DFT results

[PBEsol on r2SCAN geometries] Ag_Mo substitutional defect in amorphous MoN, mean over sites (remark: not checked against measurements; a learned potential made the glass; some hops differ from the host atom's; only 1 site gave a value; sites were chosen for an easy hop of the host's atom): attractive interaction energy with a neighbouring Mo vacancy (negative if repulsive) = 1.35 eV
[r2SCAN] an O vacancy holding one H in amorphous In-Ga oxide (In:Ga = 3:1), charge +1, with H bonded to Ga at 1.81 Å, In at 1.96 Å, In at 2.23 Å, and 2.44 Å from the nearest O (remark: a learned potential made the glass; this method's wavenumbers just missed their lab check): ω_max of H (harmonic) = 1251 1/cm, Bader charge of H = -0.50 e
[optB88-vdW//rev-vdW-DF2] adsorbed CH2C(O)CHC(CH)O on Mo(321) (remark: the same calculation in rev-vdW-DF2 missed its lab check): formation energy relative to CH4(g), H2O(g) and H2(g) = 2.49 eV
[HSE06 on r2SCAN geometries] amorphous indium gallium zinc oxide with an atomic ratio of In:Ga:Zn = 4:1:1, Ga atom (neighbours O at 1.88, 1.90, 1.92 and 1.96 Å; H at 1.79 Å; nearest metal In at 3.11 Å; 1.79 Å from the defect) at an O vacancy holding one H (charge +1; as H on metal; the missing O was bonded to 2 In, 1 Ga and 1 Zn; nearest metals Ga at 2.0 Å, Zn at 2.2 Å, In at 2.4 Å, In at 2.6 Å and In at 2.8 Å) (remark: such values missed their lab check; a learned potential made the glass; the sign means little, as η is near 1): ⁷¹Ga quadrupolar coupling constant C_Q = 10.5 MHz, η (EFG) = 0.99
[B3LYP-D4/C-PCM] first intermediate in the aqueous cleavage of the Al-O bond of [Al(OH)3-OSi(OH)3]⁻ (a cluster model of a silicate of Al) by HF2⁻, 3 further explicit waters, etchant at 1 mol/L, a path on which the metal first binds the new group; at this point: with the bond whole and a new group other than water on the metal (remark: continuum solvation is poor at so high a charge): d(Al–O) for the bond to the leaving group = 1.740 Å, internuclear separation R(Al–F) of the new bond = 1.717 Å, angle subtended at the central atom by the added group and the leaving group = 108 °
[r2SCAN+rVV10] NEt3 adsorbed on Co(0001), with a full layer of H in fcc hollows, coverage 1.19 per nm², intact: Bader charge on the adsorbate (net, positive for electron loss) = 0.03 e, work function change upon adsorption = -0.58 eV, adsorbate magnetic moment, Hirshfeld spin analysis, magnitude = 0.01 Bohr magnetons
[r2SCAN+rVV10] amorphous HfO2 with 6.7 OH/nm², reaction O-[C6H11]* + HfCl4 → O-HfCl3* + [C6H11]Cl at a full inhibitor layer of 3-hexyne (bound by hexyne + H* → C6H11*; 2.5 per nm²), less one molecule per cell,, 1.19 nm² cell (remark: one patch of a glass that a learned potential made): transition-state Bader charge of the reacting O atom = -1.24 e, transition-state Bader charge of the reacting C atom = -0.43 e, transition-state Bader charge of the reacting Hf atom = 2.56 e, transition-state Bader charge of the reacting Cl atom = -0.67 e
[r2SCAN+rVV10] gaseous trimethyl(pyrrolidino)silane (SiMe3(NC4H8)), Si atom (bonded to N and 3 C), isolated molecule: d(Si–N) = 1.72 Å, min. Si-C bond distance = 1.87 Å, longest Si-C bond distance = 1.88 Å